DFT results

Formula & Space group & System & measured & Theory & Remark & CBM effective mass [m0] \\
\hline
As2Se3 & C2/m & - & As2Se3 (phase not stated): electron mass 0.36 m_e & LDA & - & 0.20 \\
MgMoO6Pb2 & I4/m & - & - & PBEsol & - & 0.96 \\
Br7ClHfZr & P1 & - & - & PBE+D3(BJ) & doubtful & 4.75 \\
GeTe4Zr & Cmc2_1 & 2D slab, number of layers: 2 & - & vdW-DF2 & - & 0.38 \\
Li3Al2GaS6 & C2 & - & - & PBEsol+D3 & - & 0.23 \\
O7ScSi2Y & C2 & - & - & r2SCAN & - & 1.92 \\
GaS & P-6m2 & sheet, 1 layer & - & GLLB-SC & - & 0.55 \\
AlCInTe & R3m & - & - & revTPSS & - & 0.07 \\
2H-MoTe2 & - & 2D slab, 1 monolayer & - & r2SCAN+rVV10 & - & 0.52 \\
K2NaNb3O9 & P3m1 & - & - & AM05 & - & 0.83 \\
CdO8Rh4Zn & F-43m & - & - & PBEsol & - & 0.93 \\
Hf2O12Pb4SnTi & Imm2 & - & - & PBE & - & 0.33 \\
AsO4Sb & - & 2D slab & - & PBEsol & - & 0.57 \\
O5SnW & Pmc2_1 & - & - & SCAN & - & 0.44 \\
Al3As4In & Cc & - & - & PBE+D3(BJ) & - & 0.09 \\
WSSe & P-3m1 & - & - & r2SCAN+D3(BJ) & - & 0.53 \\